Within hybrid DFT (HSE06), Cl_O in amorphous In-Ga oxide (In:Ga = 1:1) (O site, originally CN = 3 with r(O–Ga) = 1.84, 1.86 Å and r(O–In) = 2.08 Å) (remark: a learned potential made the glass; not checked against measurements; one site in one model; includes a lasting rearrangement of the glass) is found to have a reaction energy of filling the O vacancy (negative if favourable) (from ½Cl2, charge 0 when empty and +1 when filled, Fermi level at the conduction band minimum) of -1.72 eV and a reaction energy of filling the O vacancy (negative if favourable) (from ½Cl2, charge +2 when empty and +1 when filled, Fermi level at the conduction band minimum) of -0.94 eV.

Within detailed balance with unit sticking on optB88-vdW//rev-vdW-DF2, adsorbed CH2CCHCCH on Al-terminated RuAl(100) (remark: the same calculation in rev-vdW-DF2 missed its lab check on binding energies) is found to have a log10 of the desorption rate constant in s⁻¹ (200 °C) of -10.5, a log10 of the desorption rate constant in s⁻¹ (300 °C) of -5.1 and a log10 of the desorption rate constant in s⁻¹ (400 °C) of -1.4.

the gas-phase reaction Sn(iPr)(NMe2)3 → Sn(iPr)(NMe2)2 + NMe2 was studied in PBE0-D3(BJ) (remark: not checked against measurements), where its bond dissociation enthalpy at 298 K equals 226.8 kJ/mol and its reaction entropy at 298 K and 1 bar equals 200 J/(mol K).

The F_i–C_Si center in diamond cubic Si (charge +1, C1 but nearly Cs symmetry, local vibrational mode: the highest of 4, mainly a stretch of Si-C) was studied in DFT (r2SCAN), where its share of the mode's kinetic energy (on the defect's C) equals 0.80, its share of the mode's kinetic energy (on a Si 1.73 Å from the defect's F) equals 0.14 and its angle of the motion from a ⟨111⟩ direction (for the defect's C) equals 1 degrees.

wurtzite AlN doped with Si (6.25% of cation sites), charge-compensated by cation vacancies (2.08% of cation sites) ((0001) film, +2% epitaxial strain, one Al44Si3N48 SQS supercell) was studied in r²SCAN+rVV10, where its density equals 3.176 g/cm³, its effective polar phonon frequency (perpendicular to c) equals 638 cm-1 and its effective polar phonon frequency (along c) equals 589 cm-1.

Within rev-vdW-DF2, Si2Cl6* → 2 SiCl3* on Ni/Si-terminated NiSi(111) (remark: not checked against measurements) is found to have a reaction energy (each species adsorbed separately) of -1.79 eV.

Within optB88-vdW//r²SCAN+rVV10, tetrakis(dimethylamido)hafnium adsorbed on a full inhibitor layer of trimethoxy(propyl)silane (bound by Si(nPr)(OMe)3 + H* → SiC5H13O2* + CH4O; 2.3 per nm²), less one molecule per cell, on hydroxylated m-ZrO2(-111) surface (4.5 bridging OH/nm²) (surface cell area 1.33 nm²) (remark: not checked against measurements) is found to have a molecular adsorption energy (negative if bound) of -2.18 eV.

gaseous Sn(NMe2) was studied in PBE0-D3(BJ), where its Sn-N distance (centre to ligand) equals 2.028 Å, its intrinsic atomic orbital charge on the central Sn equals 0.26 e and its Bader charge on the central Sn equals 0.50 e.

The reaction MoCl5 → MoCl5* (in which the surface's Si-N bond parts) on amorphous Si3N4 with 4.3 NH2 and 4.3 NH per nm² (1.16 nm² cell, gas at 10 Pa) was studied in transition-state theory on r²SCAN+rVV10 (remark: this method missed its lab check on sticking probabilities; includes a surface proton's move; its edge-sharing tetrahedra may be unusually reactive; one patch of a glass that a learned potential made; the slab has a lower form; with estimated vibrations), where its log10 of the prefactor of the reaction from the adsorbed state in s⁻¹ (250 °C) equals 13.2 and its log10 of the rate constant of the reaction from the adsorbed state in s⁻¹ (250 °C) equals -0.7.

Within scalar-relativistic r²SCAN, an isolated pair of neutral Ar and Zr atoms (lowest electronic state found, spin-unrestricted) is found to have an expectation value of S² (2 Å apart) of 2.47, an expectation value of S² (2.2 Å apart) of 6.00, an expectation value of S² (2.4 Å apart) of 6.00, an expectation value of S² (2.6 Å apart) of 6.00, an expectation value of S² (2.8 Å apart) of 6.00 and an expectation value of S² (3 Å apart) of 6.00.

Within transition-state theory with Eckart tunneling on ωB97M-V//ωB97X-D3(BJ), the gas-phase reaction BCl3 + H2O2 → BCl2OOH + HCl (remark: this method missed its lab check on rates) is found to have a log10 of the rate constant in cm³ molecule⁻¹ s⁻¹ (100 °C, high-pressure limit) of -20.7, a log10 of the rate constant in cm³ molecule⁻¹ s⁻¹ (200 °C, high-pressure limit) of -19.3, a log10 of the rate constant in cm³ molecule⁻¹ s⁻¹ (300 °C, high-pressure limit) of -18.3 and a log10 of the rate constant in cm³ molecule⁻¹ s⁻¹ (400 °C, high-pressure limit) of -17.6.

Within r²SCAN-D4//PBE0-D3(BJ), the gas-phase reaction Hf(NEtMe)4 → HfH(NEtMe)3 + MeN=CHMe (remark: not checked against measurements; the saddle lies below the separated products) is found to have an activation enthalpy at 298 K (one step) of 160.2 kJ/mol.